Computed values

DFT-r2SCAN predicts that Fe7Co [Im-3m] has an energy of the cheapest swap of two unlike atoms of -0.07 eV. DFT-HSE06 predicts that AuSn7Ge16O48 [C2, No. 5] has a calculated band gap of 2.10 eV. DFT-r2SCAN predicts that SrMg8Ag4 [I4/mmm, No. 139] has a shear modulus of 19 GPa and a Young's modulus of 51 GPa. r²SCAN+rVV10 gives the YPdGa2 (021) surface [Cmcm, No. 63] a surface energy of 1.64 J/m². DFT-r2SCAN gives the (001) surface of MnFePd6 [P4/mmm] a surface energy of 1.72 J/m². PET-MAD, by classical dynamics at 300 K gives Pd3Sn4 [C2/m] (temperature: 1200) a linear thermal expansion at 300 K in dynamics under a universal potential of 15.2 10⁻⁶/K. DFT-r2SCAN gives Fe5Co [Cmmm, No. 65] an energy of the cheapest swap of two unlike atoms of 0.04 eV. DFT-r2SCAN gives Hf8C2O [C2/m] a shear modulus of 86 GPa and a Young's modulus of 217 GPa. DFT-r2SCAN gives the Pb2LuTaO6 (110) surface [I4/m, No. 87] (remark: from the mean of two faces 0.5 eV apart; about 0.7 eV more on a face of like energy; the crystal distorts in a learned potential) a semilocal electron affinity of 2.40 eV and a semilocal ionisation energy of 4.96 eV. DFT-HSE06 gives Dy6MoO12 [R-3] a density of 8.24 g/cm³ and an energy above competing phases of 6 meV/atom. DFT (LDA) gives the B2 NiGa (110) surface (spin polarization neglected) a work function of 5.03 eV. DFT-r2SCAN gives the Ni3Te2 (100) surface [P21/m, No. 11] (spin polarization neglected) a work function of 4.46 eV. DFT-r2SCAN gives Na3GeO3(NH2) [P-1, No. 2] a volume of 11.3 Å³ per atom. the RPA on parting layers (on PBEsol's orbitals, with r²SCAN+D4's spacing and relaxation) gives BiO(NO3) [Pcca, No. 54] an exfoliation energy by the RPA of 15.6 meV/Å². DFT-r2SCAN predicts that the Sc5As4Te (105) surface [Immm, No. 71] has a work function of 3.78 eV. DFT-r2SCAN predicts that a Va_N (q = 0) center in ScHf3N2 [P63/mmc, No. 194] has a change of the net moment by a vacancy of 0.13 μB. the study of a defect (r²SCAN, against HSE06's band edges) predicts that a Ne_i center in AgGeSiP3 [Cm, No. 8] has a defect's formation energy in mid-gap, under the growth that favours it of 2.05 eV and an interstitial's formation energy in mid-gap, from its element of 2.05 eV. DFT-r2SCAN gives CaGe(BO3)2 [R-3, No. 148] a calculated band gap of 5.50 eV. DFT-r2SCAN gives the (331) surface of fluorite-type CoSi2 [Fm-3m] (no spin) a surface energy of 1.89 J/m². r²SCAN+rVV10 gives CaGaAlSe4 [Ama2, No. 40] a formation energy of -1.28 eV per atom. r²SCANh predicts that Ga2GeS [I-42d, No. 122] has a calculated least direct gap of 1.71 eV, a calculated band gap with spin-orbit coupling of 1.69 eV, a density of 4.62 g/cm³ and an energy above competing phases of 9 meV/atom. DFT-r2SCAN predicts that the CaAlSiH (11-20) surface [P3m1, No. 156] has a surface energy of 1.01 J/m². DFT-r2SCAN predicts that SrCu2GeS4 [P3121, No. 152] (remark: no self-trapped carrier was found) has a hole self-trapping energy of 0.00 eV. DFT-r2SCAN predicts that the Ti2Mn4Al3 (10-13) surface [P-3m1, No. 164] has a work function of 4.26 eV. DFT-r2SCAN gives a Va_Sr (q = 0) center in Sr3Au2 [R-3, No. 148] a change of the net moment by a vacancy of 0.00 μB. DFT-r2SCAN predicts that Hf3Cu2Ge3 [Cmcm, No. 63] has a volume of 16.3 Å³ per atom. derived from HSE06, and from the study of self-trapping (r²SCAN, with the carrier's self-interaction removed), with any spin-orbit correction predicts that α-SrTa2O6 has a calculated band gap, with any spin-orbit shift, less the depth of the self-trapped hole's level of 2.68 eV. DFT-r2SCAN gives Sc3TlN [Pm-3m] a volume of 17.6 Å³ per atom. DFT-HSE06 gives cubic PbZrO3 [Pm-3m] a calculated band gap of 3.48 eV. r²SCAN+rVV10 gives the Hg2SiS4 (101) surface [I-42m, No. 121] a surface energy of 0.27 J/m². the study of a defect in DD-RSH-CAM (with r²SCAN+rVV10's lattice and size correction) predicts that a Cl_i center in CsSrCl3 [Pnma, No. 62] has a defect's donor level by DD-RSH-CAM, below the conduction-band bottom of 5.92 eV, a defect's acceptor level by DD-RSH-CAM, above the valence-band top of 3.19 eV and a defect's deepest level by DD-RSH-CAM, from the nearer band edge of 3.19 eV. DFT-r2SCAN predicts that AuSc16Mo7O48 [Fmmm, No. 69] (remark: the magnetic order is undecided) has a magnetic moment of 0.00 μB per atom.